Simulation summary

free-standing 2H-WSe2 monolayer with Nb at the Se site | rev-vdW-DF2 (remark: not checked against measurements) | formation energy when neutral (from bcc Nb and solid Se) 4.29 eV
free-standing 2H-MoS2 monolayer with Hf at the Mo site | r2SCAN+rVV10 (remark: not checked against measurements) | formation energy when neutral (from hcp Hf and bcc Mo) -0.37 eV
WS2 (2H, freestanding monolayer, 2% biaxial compression) with W in place of one S atom | r2SCAN+rVV10 (remark: the same atoms are lower as another defect; not checked against measurements) | formation energy when neutral (from bcc W and α-S) 6.78 eV | formation energy when neutral (W-rich) 5.53 eV | formation energy when neutral (S-rich) 9.29 eV
Si on an outer site of N in free-standing monolayer MoSi2N4 | HSE06 (remark: depends on the cell's size; not checked against measurements) | formation energy when neutral (from diamond-structure Si and N2 gas) 5.73 eV